cyclo[C(C(C)(CH3))CHCHC(CO)CHCH] adsorbed on Ru(10-11) by RPBE//rev-vdW-DF2 (remark: the same calculation in rev-vdW-DF2 missed its lab check) → ΔE_form with CH4, H2O and H2 gases as the energy reference 11.64 eV
non-crystalline SiO2, one NH3 molecule, at one cell's bottleneck, in a ring of 10 Si and 10 O atoms, centred 2.48 Å from the nearest atom of the undisturbed glass, closest contact H to O 2.11 Å by r2SCAN+rVV10 (remark: not checked against measurements; a learned potential made the glass; a lower path may be missing) → permeation activation energy E_P (maximum along the most favorable pathway through the glass, measured from the free gas) 0.04 eV, migration energy E_m (deepest site to the peak of the lowest-barrier path across the glass) 0.78 eV, ZPE correction to the permeation barrier 0.11 eV
Ge(100)-(2×1):H,OH (one of each per dimer, OH at the same end of every dimer in a row), band of the O-H stretch of weakly hydrogen-bonded OH bonded to Ge (2 modes per cell) at the reacting site after the step O-H* + SiMe3(NMe2) → O-SiMe3* + HNMe2, 1.3 nm² cell by r2SCAN+rVV10 (remark: the product may have lower forms) → intensity-weighted ⟨ν̃_harm⟩ 3669 cm⁻¹, harmonic frequency ω of the deuterated analog (D for H) 2672 cm⁻¹
amorphous In-Ga-Zn oxide (In:Ga:Zn = 1:3:2), O atom (neighbours Ga at 1.93 Å (which has 4 O), Ga at 1.96 Å (3 O), Ga at 2.01 Å (4 O), In at 2.41 Å (5 O); 2.36 Å from the defect) at an O vacancy (charge 0; the missing O was bonded to 3 Ga; nearest metals Ga at 1.4 Å, Ga at 1.7 Å, Ga at 2.1 Å, Ga at 3.5 Å and Ga at 3.5 Å), 1 eV broadening, energy scale calibrated to ZnO's measured peak by r2SCAN with half a core hole (remark: not checked against measurements; a learned potential made the glass) → O K-edge XAS peak cross-section (1st of 4 peaks) 1.26 Mb, O K-edge XAS peak cross-section (peak 2 of 4) 1.08 Mb, σ_peak (O K-edge XAS, peak 3 of 4) 1.00 Mb, photoabsorption cross-section σ at O K-edge peak 4 of 4 0.46 Mb
elementary step HCOOH* → COOH* + H* on F-covered Mo(110) with 7.1 preadsorbed F atoms per nm², 1.12 nm² cell by harmonic transition-state theory on optB88-vdW//rev-vdW-DF2 (remark: the same calculation in rev-vdW-DF2 missed its lab check on clean surfaces' barriers; the barrier may be too high, as the path starts above the reactants' lowest state; the layer rearranges into a higher form than its reference, and a lower one may exist) → base-10 logarithm of the per-site reverse rate constant in s⁻¹ at 300 °C and unit coverages 6.7
monoclinic HfO2 in P21/c, defect pair of an interstitial hydrogen atom and aluminum at the hafnium position, charge -1, spin 1/2, about C1 symmetry, nucleus: Hf with 7 O at 2.07 to 2.23 Å, 3.26 Å from the atom with the most spin by DD-PBE0 on HSE06 geometries (remark: hardly checked against measurements for such a metal; this charge is never the stable one; the orbital term is left out, and may be large; the isotropic part lacks core polarization) → isotropic hyperfine coupling constant of ¹⁷⁷Hf -16.6 MHz, dipolar ¹⁷⁷Hf hyperfine coupling constant T (A∥ = a_iso + 2T) 5.16 MHz
a-C:H with a hydrogen content of 36 at.% (simulation cell C96H54), reaction C=C + H2O → C(OH)-CH of one molecule with one C=C bond, at one 1.33 Å bond picked as typical, with the attacked C bonded to 3 C, and the double bond's other C to 3 C at angles of 108° and 125° to the bond by PBE0-D3(BJ) on r2SCAN+rVV10 geometries (remark: not checked against measurements; the glass is a bond-switching model) → pre-reaction complex (PRC) formation energy from the free gas molecule and the empty glass host -0.14 eV
amorphous 3:1:2 indium-gallium-zinc oxide, O atom (bonded to 4 In at 2.11 to 2.28 Å), defect-free, quenched sample 5 by HSE06 on r2SCAN geometries (remark: such values missed their lab check; a learned potential made the glass) → ¹⁷O QCC (C_Q) -0.64 MHz
hydroxylated monoclinic ZrO2(-111), with 4.5 bridging OH per nm², carrying the product of O-H* + MoO2Cl2 → O-MoO2Cl* + HCl, reaction MoO2Cl* + H2 → MoHOCl(OH)*, 1.33 nm² cell by r2SCAN+rVV10 (remark: not checked against measurements; the precursor's own reaction is doubtful) → activation barrier from the adsorbed state 1.72 eV, transition-state energy relative to the separated reactants 1.53 eV, E(adsorbed products) − E(separated reactants) 0.43 eV
(31-40)-oriented 180° domain wall in CdS with the wurtzite structure, an IDB* with a kink every 3½ cells, whose step moves those kinks, at +3% biaxial strain across the polar axis by r2SCAN+rVV10 (remark: this method missed its lab check) → expansion perpendicular to the domain wall 10 pm
amorphous Al2O3 with 7.2 F atoms/nm², surface Al atom (bonded to 6 O; 5.5 Å below the adsorbate-free surface's top heavy atom) beside reacted XeF2 (split into Xe (with no bond to the surface) and 2 × F (on Al)), coverage 0.90 per nm² by r2SCAN+rVV10 (remark: one small patch, and a learned potential made the glass; the surface is metastable, as it has a lower form; other products may be lower) → d_min(Al–O) 1.83 angstrom, largest bonded Al–O distance 1.98 angstrom
GaN, defect pair of fluorine at the nitrogen position and aluminum at the gallium position, in its lowest form at each charge by hybrid DFT (HSE06) (remark: not checked against measurements) → relaxation volume in charge state +2 with the Fermi level at the valence band maximum 5.6 Å^3, charge-state +2 relaxation volume, Fermi level pinned to the conduction band edge 17.8 Å^3, dE_f/dε_∥ ((001) biaxial strain, tension positive, charge state +2, E_F = E_VBM) -161 meV/%, dE_f/dε for uniaxial stress ∥ [100] (ε > 0 in tension, q = +2, E_F = E_VBM, min. over orientations) -57 meV/%, maximum strain derivative of the defect formation energy over orientations, uniaxial tension along [100], charge state +2, Fermi level at the VBM -54 meV/%
gaseous Bi(NMe2)⁻, doublet, anion of: (dimethylamido)bismuth by ωB97X-D3(BJ) → ZPE correction 2.186 eV
bare (100) face of TiN, reaction [C4H9O3P]H* + MoCl5 → [C4H9O3P]MoCl4* + HCl at a full inhibitor layer of butylphosphonic acid (bound by BuPO3H2 → PC4H10O3* + ½ H2; 5.6 per nm²), less one molecule per cell,, 1.78 nm² cell, gas at 10 Pa by transition-state theory on r2SCAN+rVV10 (remark: not checked against measurements; an unconfirmed saddle; each molecule is taken to wait as the bound ion; the adsorbed precursor is ionized, so this holds only at about one per cell; with estimated vibrations) → Arrhenius activation energy of the reaction from the adsorbed state at 400 °C 0.99 eV, log₁₀ of the Arrhenius prefactor for the surface reaction starting from the adsorbed state, in s⁻¹, at 400 °C 10.8, lg(k/s⁻¹) for the reaction starting from the adsorbed state, 400 °C 3.3
Al,Si-codoped polar orthorhombic (Pca2_1) HfO2 with Al on 12.5% and Si on 6.25% of the cation sites and compensating vacancies on 3.12% of the O sites, stress-free, one quasi-random Hf26Al4Si2O62 cell by r2SCAN+rVV10 → average Born effective charge of Al 3.31 e, average Born effective charge of Hf 5.06 e, average Born effective charge of Si 3.86 e, average Born effective charge of O -2.46 e
amorphous InGaZnO4 quenched at 270 K/ps, In atom (bonded to 5 O; 3.58 Å from the defect) at interstitial H (charge +1; as a hydroxyl; nearest metals In at 2.7 Å, Zn at 2.8 Å, In at 2.8 Å, In at 3.1 Å and In at 3.1 Å) by DFT (r2SCAN) (remark: such values missed their lab check, which had only other elements; a learned potential made the glass; includes a lasting rearrangement of the glass; the sign means little, as η is near 1) → ¹¹⁵In quadrupole coupling C_Q (eQV_zz/h) 275 MHz, electric field gradient asymmetry parameter 0.98
an adlayer of CH3O on Si-terminated tetragonal WSi2(112), 1.24 nm² cell by rev-vdW-DF2 (remark: the surface itself rearranges; at best metastable in rev-vdW-DF2; may be far too high, as forms that rebuild the surface were set aside) → work function at a coverage of 12.9 per nm² 2.51 eV, average Bader charge per adsorbate at a coverage of 12.9 nm⁻² -0.82 e
diamond (C), native carbon interstitial, charge -1, spin 1/2, about C2v symmetry, nucleus: C with 4 C at 1.50 to 1.55 Å, 3.53 Å from the atom with the most spin, mean of 4 alike by r2SCAN on HSE06 geometries → integrated spin magnetization in the atom's Voronoi volume 0.010 electrons
loss of one H atom from adsorbed CH3CH(CH3)NH2 to the surface, forming CH3CH(CH3)NH* and H*, on Si-terminated CoSi2(111) by harmonic transition-state theory on optB88-vdW//rev-vdW-DF2 (remark: the same calculation in rev-vdW-DF2 missed its lab check on barriers) → log₁₀ of the forward rate constant k_f (s⁻¹) at 200 °C 5.1, log₁₀ of the forward rate constant k_f (s⁻¹) at 300 °C 6.5, log₁₀ of the forward rate constant k_f (s⁻¹) at 400 °C 7.5, base-10 logarithm of the per-site reverse rate constant in s⁻¹ at 300 °C and unit coverages 3.7, log10 of the reactive uptake coefficient per gas-surface collision at T = 300 °C -0.4
a-Si3N4 with 4.3 F/nm² and 4.3 NH/nm², tetrakis(dimethylamido)hafnium adsorbed, 1.16 nm² cell by transition-state theory on optB88-vdW//r2SCAN+rVV10 (remark: not checked against measurements; one patch of a glass that a learned potential made; the slab has a lower form) → activation energy for molecular desorption from the Arrhenius equation at 250 °C 1.34 eV, log10 of the molecular desorption rate constant in s⁻¹ at 150 °C 6.0, log10 of the molecular desorption rate constant in s⁻¹ at 250 °C 9.0, log10 of the molecular desorption rate constant in s⁻¹ at 350 °C 11.1, log10 of the molecular desorption rate constant in s⁻¹ at 450 °C 12.5
amorphous In-Zn oxide (In:Zn = 1:5), O atom (bonded to 1 In and 3 Zn at 1.84 to 2.54 Å), defect-free, quenched sample 2 by HSE06 on r2SCAN geometries (remark: such values missed their lab check; a learned potential made the glass) → ¹⁷O QCC (C_Q) -2.56 MHz
gas-phase ligand exchange MoCp(CO)2(NO) + AlH3 → MoH(CO)2(NO) + AlH2Cp by r2SCAN-D4//ωB97X-D3(BJ) (remark: not checked against measurements) → enthalpy of reaction at 298 K 219.5 kJ/mol
SiH3(NMe2) adsorbed on Si(111), with one CH3 on each top Si atom, coverage 0.87 per nm², intact by rev-vdW-DF2//r2SCAN+rVV10 (remark: not checked against measurements) → adsorbate binding energy E_b (more negative = stronger binding) -0.33 eV
aqueous cleavage of the Ta-N bond of TaO(OH)2-NHTaO(OH)2 (a cluster model of the oxidised surface of a nitride of Ta) by HO2⁻ (keeping its O-O bond), 3 further explicit waters, etchant at 1 mol/L, a path on which the metal first binds the new group by PBE0-D3(BJ)/SMD//B3LYP-D4 (remark: this method missed its lab check; includes the metal's uptake of water; the metal may hold too few waters; forms with a further bridge, which can be much lower, were left out) → Gibbs energy change ΔG for forming the prereaction complex from the separated reactants at 25 °C -139.3 kJ/mol, Gibbs free energy difference ΔG at 25 °C of transition state 1 (Ta-O formation accompanied by H transfer) with respect to the sum of the isolated reactants -82.6 kJ/mol, ΔG(INT) relative to isolated reactants (bond unbroken, new metal-bound group other than H₂O, T = 25 °C) -148.3 kJ/mol, Gibbs free energy of TS2 (Ta–N bond cleavage) relative to the separated reactants at 25 °C -102.9 kJ/mol, product-complex free energy at 25 °C, referenced to the free reactants -162.9 kJ/mol